Simulation summary

orthorhombic Ga₂O₃ [Pbcn, No. 60]; PBE; density 6.325 g/cm³; mean distance to the nearest neighbour 1.965 Å; lattice constant a 7.465 Å; lattice constant b 5.079 Å; lattice constant c 5.191 Å; mean distance from Ga to its 6 nearest neighbours 2.039 Å; vs measured: Ga2O3 (alpha, R-3c): density = 6.44 g/cm³
tetragonal LiBGeO₄ [I4̄, No. 82], (100) facet, t_film = 11.3 Å; PBEsol; electron affinity 3.7 eV
orthorhombic ordered Hf₀.₅Ti₀.₅Si [Pmn2₁, No. 31]; PBEsol; lattice constant a 3.688 Å; lattice constant b 6.640 Å; lattice constant c 5.099 Å; density 7.516 g/cm³; mean distance to the nearest neighbour 2.513 Å; shortest distance between two atoms 2.419 Å
rhombohedral ordered Hf₀.₂₅Zr₀.₅Ti₀.₂₅N [R3m, No. 160]; r²SCAN; density of states within about 0.4 eV of the Fermi level 0.334 states/eV per atom
tetragonal ordered Mg₀.₅Cd₀.₅O [P4̄m2, No. 115]; r²SCAN0 (remark: doubtful: it includes the strain energy of another functional's geometry); energy of mixing from CdO and MgO in the F-43m structure 8.177 meV/atom
cubic Cs₂ScAgCl₆ [Fm3̄m, No. 225], neutral Cs vacancy, 30-atom cell, chemical potentials of the pure elements; PBEsol; formation energy 5.0 eV
rhombohedral FeCoSi₄ [R3̄m, No. 166], (112̄0) facet, t_film = 7.6 Å; PET-OMat-S (machine-learned potential); surface energy 1.5 J/m²
rhombohedral Bi₂Te₃ [R3̄m, No. 166], 2D sheet, 3 ML; HSE06@PBE; calculated smallest direct gap 0.718 eV; vs measured: bulk Bi2Te3 (R-3m): smallest direct gap = 0.18 eV